First-principles data

We ran LAK on r2SCAN geometries on an In atom (bonded to 6 O; 2.76 Å from the defect) at interstitial H (charge -1; as a hydroxyl; nearest metals Zn at 2.3 Å, Ga at 2.3 Å, In at 2.6 Å, In at 2.8 Å and In at 2.8 Å) in reduced-density amorphous InGaZnO4 (ρ = 4.75 g cm⁻³) (remark: such values missed their lab check, which had only other elements; a learned potential made the glass; it may ionize in a larger cell; metals trap two of the electrons, and in HSE06 such forms are almost never as stable as charge +1; includes a lasting rearrangement of the glass) and found that its indium-115 quadrupolar coupling C_Q is 247 MHz.
When an In atom (bonded to 5 O; to 6 O without the defect; 2.59 Å from the defect) at an O vacancy (charge 0; the missing O was bonded to 4 In; nearest metals In at 1.9 Å, In at 2.0 Å, In at 2.6 Å, In at 2.6 Å and In at 3.6 Å) in amorphous In-Ga-Zn oxide (In:Ga:Zn = 3:1:1) is calculated with HSE06 on r2SCAN geometries (remark: such values missed their lab check, which had only other elements; a learned potential made the glass), the indium-115 quadrupolar coupling C_Q is -243 MHz.
We ran HSE06 on r2SCAN geometries on an In atom (bonded to 5 O; 3.51 Å from the defect) at an O vacancy holding one H (charge +1; as H on metal; the missing O was bonded to 1 In, 1 Ga and 1 Zn; nearest metals Ga at 1.8 Å, In at 2.1 Å, Zn at 2.4 Å, In at 3.2 Å and Zn at 3.3 Å) in amorphous oxide with a metal composition of In:Ga:Zn = 4:2:3 (remark: such values missed their lab check, which had only other elements; a learned potential made the glass; the sign means little, as η is near 1) and found that its indium-115 quadrupolar coupling C_Q is 167 MHz.
We ran LAK on r2SCAN geometries on an In atom (bonded to 6 O; 3.98 Å from the defect) at an O vacancy (charge +2; the missing O was bonded to 1 In, 1 Ga and 2 Zn; nearest metals Zn at 2.3 Å, In at 2.7 Å, Zn at 2.7 Å, Ga at 2.9 Å and Ga at 3.3 Å) in amorphous oxide with a metal composition of In:Ga:Zn = 3:1:2 (remark: such values missed their lab check, which had only other elements; a learned potential made the glass) and found that its indium-115 quadrupolar coupling C_Q is 305 MHz.
When an In atom (bonded to 5 O; 3.94 Å from the defect) at interstitial H (charge -1; as a hydroxyl; nearest metals Zn at 2.4 Å, Ga at 2.9 Å, In at 2.9 Å, In at 2.9 Å and In at 3.0 Å) in amorphous oxide with a metal composition of In:Ga:Zn = 2:1:1 is calculated with r²SCAN (remark: such values missed their lab check, which had only other elements; a learned potential made the glass; it may ionize in a larger cell; metals trap two of the electrons, and in HSE06 such forms are almost never as stable as charge +1), the indium-115 quadrupolar coupling C_Q is -320 MHz and the asymmetry η_Q of the quadrupole coupling tensor is 0.17.
We ran r²SCAN on an In atom (bonded to 6 O; 2.46 Å from the defect) at an O vacancy (charge 0; the missing O was bonded to 1 In and 2 Ga; nearest metals Ga at 1.7 Å, Ga at 1.7 Å, In at 2.5 Å, In at 2.9 Å and Ga at 3.2 Å) in amorphous In-Ga oxide (In:Ga = 1:1) (remark: such values missed their lab check, which had only other elements; a learned potential made the glass) and found that its indium-115 quadrupolar coupling C_Q is -308 MHz and its asymmetry η_Q of the quadrupole coupling tensor is 0.82.
We ran HSE06 on r2SCAN geometries on an In atom (bonded to 6 O; 3.79 Å from the defect) at interstitial H (charge +1; as a hydroxyl; nearest metals Zn at 2.3 Å, In at 2.6 Å, In at 2.6 Å, Zn at 2.6 Å and In at 2.9 Å) in amorphous In-Zn oxide (In:Zn = 2:1) (remark: such values missed their lab check, which had only other elements; a learned potential made the glass; the sign means little, as η is near 1) and found that its indium-115 quadrupolar coupling C_Q is 132 MHz.
We ran r2SCAN with semicore states on an In atom (bonded to 5 O at 2.09 to 2.20 Å) in amorphous oxide with a metal composition of In:Ga:Zn = 4:1:1 (no defects, quench #4) (remark: such values missed their lab check, which had only other elements; a learned potential made the glass) and found that its indium-115 quadrupolar coupling C_Q is 348 MHz.
When an In atom (bonded to 4 O; to 5 O without the defect; 2.67 Å from the defect) at an O vacancy holding one H (charge +1; as H on metal; the missing O was bonded to 2 In and 1 Ga; nearest metals Ga at 2.0 Å, In at 2.4 Å, In at 2.7 Å, In at 3.1 Å and In at 3.3 Å) in amorphous oxide with a metal composition of In:Ga:Zn = 10:1:1 is calculated with LAK on r2SCAN geometries (remark: such values missed their lab check, which had only other elements; a learned potential made the glass), the indium-115 quadrupolar coupling C_Q is -229 MHz.
We ran HSE06 on r2SCAN geometries on an In atom (bonded to 6 O at 2.00 to 2.41 Å) in amorphous oxide with a metal composition of In:Ga:Zn = 3:2:1 (no defects, quench #1) (remark: such values missed their lab check, which had only other elements; a learned potential made the glass; the sign means little, as η is near 1) and found that its indium-115 quadrupolar coupling C_Q is 169 MHz.
When an In atom (bonded to 6 O at 2.07 to 2.39 Å) in amorphous In-Ga mixed oxide with a molar In-to-Ga ratio of 1:2 (no defects, quench #1) is calculated with r2SCAN with semicore states (remark: such values missed their lab check, which had only other elements; a learned potential made the glass), the indium-115 quadrupolar coupling C_Q is 252 MHz.
When an In atom (bonded to 6 O; 2.76 Å from the defect) at interstitial H (charge -1; as a hydroxyl; nearest metals In at 2.6 Å, In at 2.6 Å, In at 2.6 Å, In at 2.8 Å and In at 3.1 Å) in amorphous In-Ga oxide (In:Ga = 3:1) is calculated with HSE06 on r2SCAN geometries (remark: such values missed their lab check, which had only other elements; a learned potential made the glass; it may ionize in a larger cell; metals trap two of the electrons, and in HSE06 such forms are almost never as stable as charge +1; includes a lasting rearrangement of the glass; the sign means little, as η is near 1), the indium-115 quadrupolar coupling C_Q is 135 MHz.
When an In atom (bonded to 5 O; 3.93 Å from the defect) at an O vacancy holding two H (charge 0; as two H on metals; the missing O was bonded to 3 In and 1 Zn; nearest metals In at 1.9 Å, In at 2.5 Å, In at 2.5 Å, Zn at 2.6 Å and In at 3.6 Å) in amorphous In-Ga-Zn oxide (In:Ga:Zn = 5:1:3) is calculated with HSE06 on r2SCAN geometries (remark: such values missed their lab check, which had only other elements; a learned potential made the glass), the indium-115 quadrupolar coupling C_Q is 170 MHz.
We ran LAK on r2SCAN geometries on an In atom (bonded to 5 O at 2.02 to 2.18 Å) in amorphous In-Zn mixed oxide with a molar In-to-Zn ratio of 1:1 (no defects, quench #1) (remark: such values missed their lab check, which had only other elements; a learned potential made the glass) and found that its indium-115 quadrupolar coupling C_Q is 145 MHz.
When an In atom (bonded to 6 O at 2.11 to 2.37 Å) (the lower in coupling of 2 such) in am-In2O3 (no defects, quench #3) is calculated with HSE06 on r2SCAN geometries (remark: such values missed their lab check, which had only other elements; a learned potential made the glass), the indium-115 quadrupolar coupling C_Q is -222 MHz.
We ran HSE06 on r2SCAN geometries on an In atom (neighbours O at 2.10, 2.13, 2.14, 2.20 and 2.31 Å; nearest metal Ga at 3.01 Å; 2.21 Å from the defect) at an O vacancy (charge +2; the missing O was bonded to 1 In and 2 Ga; nearest metals In at 2.2 Å, Ga at 3.0 Å, Ga at 3.0 Å, Zn at 3.1 Å and Ga at 3.4 Å) in amorphous oxide with a metal composition of In:Ga:Zn = 1:1:2 (remark: such values missed their lab check, which had only other elements; a learned potential made the glass) and found that its indium-115 quadrupolar coupling C_Q is 255 MHz and its asymmetry η_Q of the quadrupole coupling tensor is 0.79.
We ran LAK on r2SCAN geometries on an In atom (bonded to 6 O; 3.64 Å from the defect) at an O vacancy (charge 0; the missing O was bonded to 4 Zn; nearest metals Zn at 1.5 Å, Zn at 1.9 Å, Zn at 2.2 Å, Zn at 2.3 Å and Zn at 3.3 Å) in amorphous In-Zn mixed oxide with a molar In-to-Zn ratio of 1:3 (remark: such values missed their lab check, which had only other elements; a learned potential made the glass; includes a lasting rearrangement of the glass) and found that its indium-115 quadrupolar coupling C_Q is -126 MHz.
We ran r²SCAN on an In atom (neighbours O at 2.14, 2.16, 2.16, 2.23 and 2.27 Å; H at 1.92 Å; nearest metal Zn at 3.08 Å; 1.92 Å from the defect) at an O vacancy holding one H (charge -1; as H on metal; the missing O was bonded to 2 In and 2 Zn; nearest metals Zn at 2.0 Å, In at 2.1 Å, In at 2.3 Å, Zn at 2.4 Å and Ga at 2.7 Å) in amorphous oxide with a metal composition of In:Ga:Zn = 2:1:2 (remark: such values missed their lab check, which had only other elements; a learned potential made the glass; it may ionize in a larger cell; metals trap two of the electrons, and in HSE06 such forms are almost never as stable as charge +1) and found that its indium-115 quadrupolar coupling C_Q is 183 MHz and its asymmetry η_Q of the quadrupole coupling tensor is 0.84.